Computed values

orthorhombic C<sub>2</sub>MgO<sub>6</sub>Sc<sub>6</sub> in Fmmm; HSE06; calculated least direct gap 0.91 eV
monoclinic Bi<sub>2</sub>MoO<sub>9</sub>TiZn(001) surface in C2; r²SCAN+rVV10; semilocal ionisation energy 7.37 eV; semilocal electron affinity 5.05 eV
orthorhombic Cl<sub>3</sub>RbSn in Pnma; PBEsol; calculated least direct gap 1.23 eV
triclinic O<sub>35</sub>SeTa<sub>12</sub>Y<sub>4</sub> in P1, spin polarization neglected; r²SCANh; volume 13 Å³/atom
monoclinic AlAs<sub>2</sub>Ca<sub>3</sub>NaSe<sub>2</sub> in C2/c; r²SCAN+rVV10; formation energy -1.5 eV/atom
trigonal Cu<sub>2</sub>Hg<sub>5</sub>S<sub>2</sub>Te<sub>6</sub>Ti<sub>4</sub> in P-3m1; r2SCAN; volume 24 Å³/atom
monoclinic AlGe<sub>2</sub>LiSe<sub>4</sub>(010) surface in P2<sub>1</sub>/c, against: water; band alignment in G0W0 (on r²SCAN's bands); ionisation energy by G0W0 6.36 eV; electron affinity by G0W0 3.71 eV; margin for making hydrogen at pH 7 by G0W0 0.32 eV; margin for making oxygen at pH 7 by G0W0 1.11 eV; limiting margin for splitting neutral water by G0W0 at the most stable face 0.32 eV
ZnGa6ON6 in P63; r2SCAN; volume 11 Å³/atom
YZrAl in I4/mmm; r2SCAN; density 4.60 g/cm³; energy above competing phases 73 meV/atom; cohesive energy 4.78 eV/atom; states at Fermi level 0.83 per eV per atom
LuRh2B2 in I4/mmm; r2SCAN; shear modulus 106 GPa; Young's modulus 257 GPa
La3Th2N4H in Immm; r2SCAN; density 8.69 g/cm³; energy above competing phases 53 meV/atom; cohesive energy 5.93 eV/atom; states at Fermi level 0.49 per eV per atom
trigonal Cr<sub>8</sub>GaTe<sub>16</sub> in P3m1; r²SCAN+rVV10; exfoliation energy 27.9 meV/Å²; exfoliation energy without the dispersion term 10.9 meV/Å²
Cs3ScTe3 in P-1; r²SCAN+rVV10; formation energy -1.4 eV/atom
Ti2AlB2 in Cmmm; r2SCAN; volume 11 Å³/atom
orthorhombic Au<sub>3</sub>Y in Pmmn; r2SCAN; density 14.23 g/cm³; energy above competing phases -27 meV/atom; cohesive energy 4.36 eV/atom; states at Fermi level 0.32 per eV per atom
orthorhombic CuO<sub>6</sub>V<sub>2</sub> in Pbcn; r2SCAN; net magnetic moment 0.0 μB/atom
orthorhombic AsCoGeNi in Pmn2<sub>1</sub>; r2SCAN; formation energy -0.2 eV/atom
rhombohedral FeN<sub>2</sub>Zr in R-3m; r2SCAN; calculated band gap 0.0 eV
trigonal CaF<sub>6</sub>Sn in P-31c; r²SCAN+rVV10; volume 15 Å³/atom
orthorhombic IrPRh in Pnma; r2SCAN; formation energy -0.5 eV/atom
hexagonal BCo<sub>8</sub>Ir<sub>10</sub>Mn<sub>2</sub> in P-6m2; r2SCAN; density 15.27 g/cm³; energy above competing phases 119 meV/atom; cohesive energy 5.81 eV/atom; states at Fermi level 0.62 per eV per atom
cubic IrSiTi(111) surface in F-43m; r2SCAN; surface energy 1.6 J/m2
tetragonal ordered InAs<sub>0.25</sub>P<sub>0.75</sub> in I-42m; r²SCAN+rVV10; bulk modulus 68 GPa
tetragonal BiPt<sub>5</sub>Y<sub>10</sub> in P4/nbm, species: H2 N2 O2; r2SCAN; energy given off on taking up H2 2.10 eV per molecule; mass that the first step takes up as H2 0.29 %; energy given off on taking up N2 7.24 eV per molecule; mass that the first step takes up as N2 2.0 %; energy given off on taking up O2 12.51 eV per molecule; mass that the first step takes up as O2 3.5 %